{"formula": "Si-terminated (0001) surface of 4H-SiC with one hydrogen atom adsorbed on each terminal Si", "case": "surface Si atom (bonded to 3 C, and to Mo of the adsorbate; level with the adsorbate-free surface's top heavy atom) beside the adsorbed product of the step Si-H* + MoO2Cl2 → Si-MoO2Cl* + HCl, coverage 1.02 per nm²", "xc": "HSE06 ΔSCF on r2SCAN+rVV10 geometries", "remark": "its lab check passed, but had no case like this; the product may have lower forms", "Si 2p3/2 core-level binding energy (CLBE, from the surface's pre-adsorption vacuum level, aligned to one measured peak) [eV]": 105.41, "ΔBE(Si 2p3/2) vs. the substrate peak [eV]": -0.23}
{"formula": "OH-covered a-SiO2 with 4.1 OH nm⁻²", "case": "reaction O-H* + O-Hf(NEtMe)3* → (O)2Hf(NEtMe)2* + HNEtMe (later ligand exchange; following O-H* + Hf(NEtMe)4 → O-Hf(NEtMe)3* + HNEtMe; the grafted Hf is bonded to one O of the surface), 1.45 nm² cell", "xc": "HSE06-D3(BJ)//r2SCAN+rVV10", "remark": "not checked against measurements; may be largely strain; one patch of a glass that a learned potential made", "net reaction energy to the desorbed, separated products [eV]": -0.10, "energy change of reaction up to the adsorbed products [eV]": -0.64, "energy of desorption of the gaseous product [eV]": 0.53}
{"formula": "InAl7N8", "sg": "Cm", "case": "Bi on Al's site, an ordered alloy, on the 2a site with 4 N neighbours at a mean 1.91 Å, with the pure elements as reservoirs", "xc": "r2SCAN with HSE06 band edges", "remark": "not checked against measurements", "formation energy with the Fermi level at midgap [eV]": 6.88, "thermodynamically stable charge state at EF = E_VBM + Eg/2 [e]": 0.00}
{"formula": "crystalline Ga2O3", "sg": "C2/m", "case": "etch reaction 1/2 Ga2O3(s) + 3 CF3COOH(g) → Ga(CF3COO)3(g) + 1.5 H2O(g)", "xc": "r2SCAN+rVV10", "net reaction energy per atom removed [eV]": 0.65}
{"formula": "antiparallel bilayer of GaSe-type AlS on H-MoTe2 in AbA BaaB stacking", "case": "sites lettered from the bottom, anions in capitals, strained to a common lattice", "xc": "rev-vdW-DF2 with spin-orbit coupling", "remark": "not checked against measurements", "valence band maximum at the K point with respect to the top-surface vacuum level [eV]": -4.964, "layer-projected weight of the valence band maximum (VBM) on layer 1 from the bottom [%]": 100, "layer-projected weight of the valence band maximum (VBM) on layer 2 from the bottom [%]": 0.00, "E_CBM(M) − E_vac (top side) [eV]": -4.320, "share of the CBM partial charge density in layer 1 from the bottom [%]": 4, "share of the CBM partial charge density in layer 2 from the bottom [%]": 96}
{"formula": "Zr on Mo's site in free-standing monolayer 2H-MoS2", "xc": "dielectric-dependent range-separated hybrid r2SCAN", "equilibrium charge state at midgap [e]": -1, "upper limit of the stable charge-state range [e]": 1, "lower end of the range of stable charges [e]": -2}
{"formula": "C", "sg": "Fd-3m", "case": "Pt on C's site, charge +2, no free-carrier scattering, 1e20 defects/cm³", "xc": "HSE06 (partly with r2SCAN force constants) + T-matrix and Boltzmann transport", "remark": "the same calculation in r2SCAN missed its lab check on dopants that give free carriers; from a small supercell, whose images affect the defect strongly", "phonon thermal conductivity at 300 K with mean free paths limited to 20 nm by boundary scattering [W m⁻¹ K⁻¹]": 64.8, "phonon thermal conductivity at 300 K with mean free paths limited to 100 nm by boundary scattering [W m⁻¹ K⁻¹]": 182, "phonon thermal conductivity at 300 K with mean free paths limited to 1000 nm by boundary scattering [W m⁻¹ K⁻¹]": 360}
{"formula": "amorphous InGaO_x (In/Ga = 1/2)", "case": "O atom (bonded to 2 In and 2 Ga; 3.38 Å from the defect) at an O vacancy (charge 0; the missing O was bonded to 1 In and 3 Ga; nearest metals In at 1.8 Å, Ga at 1.9 Å, Ga at 2.3 Å, Ga at 2.3 Å and Ga at 3.2 Å)", "xc": "r²SCAN", "remark": "such values missed their lab check; a learned potential made the glass", "C_Q (e²qQ/h) of ¹⁷O [MHz]": 3.81, "quadrupolar asymmetry": 0.42}
{"formula": "diamond cubic Si", "sg": "Fd-3m", "case": "interstitial F next to interstitial O, charge -1, atom: O with 2 Si at 1.65 Å, part of the defect", "xc": "PBEsol ΔSCF on r2SCAN geometries", "remark": "such values missed their lab check; one k-point can split like atoms by about 0.3 eV", "ΔEB(O 1s) relative to O_i (q = 0) [eV]": -0.50}
{"formula": "model native oxide of W: a-WO3, 4.1 OH nm⁻²", "case": "tricarbonyl(trimethylenemethane)ruthenium adsorbed on a full inhibitor layer of trimethoxy(propyl)silane (bound by Si(nPr)(OMe)3 + H* → SiC5H13O2* + CH4O; 2.0 per nm²), 1.46 nm² cell", "xc": "transition-state theory on HSE06-D3(BJ)//r2SCAN+rVV10", "remark": "not checked against measurements; one patch of a glass that a learned potential made; with estimated vibrations", "log10 of the rate coefficient for molecular desorption in s⁻¹ at 150 °C": 11.9}
{"formula": "an isolated pair of neutral Zn and Sr atoms", "case": "lowest electronic state found, relative to the separate atoms", "xc": "scalar-relativistic CCSD(T)", "remark": "not checked against measurements", "E_int at R = 3.5 Å [eV]": 0.037}
{"formula": "amorphous Al2O3 on amorphous SiO2", "case": "O atom (bonded to 1 H at 1.00 Å and 2 Al at 1.77 to 1.80 Å; bonded to the added H; 1.2 Å into the amorphous Al2O3 from the interface) at interstitial H (charge +1; 0.4 Å into the amorphous Al2O3 from the interface) in a stack", "xc": "r2SCAN ΔSCF on HSE06 geometries", "remark": "atoms' shifts narrowly missed their lab check; one small model of the interface", "defect-induced shift in the O 1s binding energy of the same atom [eV]": 3.73}
{"formula": "otherwise clean GaAs(111)A-2×2", "case": "reaction CH3* + H* → CH4(g) (recombinative desorption) at two bonded surface atoms (Ga-CH3 and As-H), 1.66 nm² cell", "xc": "rev-vdW-DF2//r2SCAN+rVV10", "remark": "r2SCAN+rVV10 missed its lab check on barriers; a higher saddle may lie on the way", "Ea [eV]": 1.36, "ΔE‡_rev (adsorbed products) [eV]": 2.10}
{"formula": "amorphous InGaZnO4", "case": "O atom (bonded to 2 In and 1 Ga; 3.93 Å from the defect) at an O vacancy (charge +2; the missing O was bonded to 1 Ga and 2 Zn; nearest metals Zn at 1.9 Å, Ga at 2.1 Å, Zn at 2.6 Å, Zn at 2.8 Å and Zn at 3.3 Å)", "xc": "r²SCAN", "remark": "such values missed their lab check; a learned potential made the glass", "C_Q (e²qQ/h) of ¹⁷O [MHz]": 5.43, "quadrupolar asymmetry": 0.53}
{"formula": "gas-phase reaction MnCp(CO)2(PEt3) → MnCp(CO)(PEt3) + CO", "xc": "PBE0-D3(BJ)", "remark": "this method missed its lab check; the functionals disagree widely", "BDE at 298 K [kJ mol⁻¹]": 197.2, "reaction entropy at a temperature of 298 K and a pressure of 1 bar [J/(mol K)]": 198}
{"formula": "AlN(10-10)-supported W_3 cluster (bare support)", "case": "lowest form found, unreacted with the surface", "xc": "GGA-PBEsol", "remark": "the same calculation in r2SCAN+rVV10 missed its lab check", "island binding energy per atom with respect to well-separated adatoms (> 0 if bound) [eV]": 2.03, "adatom detachment energy (one atom, final state an isolated adatom) [eV]": 2.85, "per-atom energy with the bulk metal as zero [eV]": 3.15, "energy released per atom on forming the adsorbed cluster from free gas-phase atoms (positive if exothermic) [eV]": 5.99}
{"formula": "otherwise H-covered Ge(001)-2×1, with its top layer of Si", "case": "gain peak (mostly the Si-H stretch of SiH bonded to two Ge) in the infrared difference spectrum (after less before, reacting groups only, field normal to the surface, 20 cm-1 line width) of the step Cl* + H* → HCl(g) (with both atoms from the first of two neighbouring top atoms that aren't dimerised (SiH-Cl and SiH-H); each site atom also has an outer H), 2.6 nm² cell", "xc": "r2SCAN+rVV10", "remark": "the product may have lower forms", "harmonic vibrational frequency [1/cm]": 2166}
{"formula": "Cl(ads) on bare Ti(0001), atomic adsorption", "case": "coverage 0.84 per nm²", "xc": "RPBE", "remark": "the same calculation in r2SCAN+rVV10 missed its lab check; the slab's magnetism is unchecked", "adsorption energy E_ads (negative = exothermic) [eV]": -4.62, "E_ads (vs. ½ Cl2) [eV]": -3.32}
{"formula": "Ni3Si", "sg": "Pm-3m", "case": "Si(Ni) defect", "xc": "r2SCAN + dilute-defect thermodynamics", "remark": "not checked against measurements", "effective defect formation energy in the stoichiometric compound at low temperature [eV]": 1.05}
{"formula": "aqueous equilibrium [SiF4(OH)]⁻ + HF ⇌ [SiF5(H2O)]⁻", "xc": "DLPNO-CCSD(T)/CBS//B3LYP-D4 plus ωB97M-V/SMD solvation with no outer waters", "remark": "not checked against measurements, and ωB97M-V/SMD's mean absolute error on binding constants is 8.1 log units", "decimal logarithm of the equilibrium constant K at 25 °C": 3.3}
{"formula": "the reaction Al(CH3CH(CH2)CH3)3(g) + Rh(CH2CHCH2)3(g) → RhAl(s) + 3 CH3C(CH2)CH3(g) + 3 CH2CCH2(g) + 3 H2(g)", "xc": "ωB97M(2) with measured sublimation enthalpies and rev-vdW-DF2's formation energy of the solid", "remark": "the same calculation in ωB97M-V missed its lab check", "enthalpy of reaction at 298 K [eV]": 3.63}
{"formula": "gas-phase FeCl(CO) fragmenting into Fe(CO) and atomic chlorine", "xc": "ωB97M-V//ωB97X-D3(BJ)", "remark": "not checked against measurements; a ground state's spin is unsure", "bond dissociation energy at 0 K [eV]": 4.98}
{"formula": "La2Si2O7 in the amorphous state", "case": "reaction La-O + H2O → La-OH + H-O of one molecule with one La-O bond, lowest found in a search over such bonds", "xc": "r2SCAN on r2SCAN+rVV10 geometries", "remark": "the same calculation in r2SCAN+rVV10 missed its lab check on reaction energies; a learned potential made the glass; the search is unsure in glasses with a metal; the attacked bond doesn't fully break", "reaction energy ΔE referenced to the isolated molecule and the bare glass, negative if favorable [eV]": -1.67}
{"formula": "single ruthenium adatom at the B-type step edge, with its triangular microfacet, on rhodium (111)", "xc": "GGA-PBEsol", "remark": "the same calculation in r2SCAN+rVV10 missed its lab check on barriers; the adatom is metastable, as it's lower once it enters or rearranges the surface; functionals disagree on its spin", "upper-terrace diffusion barrier (hopping) [eV]": 0.251, "hopping activation energy along the base of the step [eV]": 0.642, "hopping barrier for interlayer transport down the step, measured from the upper-edge site [eV]": 0.421, "Ehrlich–Schwöbel barrier via hopping (saddle-point energy at the step minus that on the terrace) [eV]": 0.485, "energy barrier for an adatom at the upper step edge to descend by exchange with a step-edge atom [eV]": 0.088, "Ehrlich–Schwöbel barrier via atomic exchange (saddle-point energy at the step minus that on the terrace) [eV]": 0.151}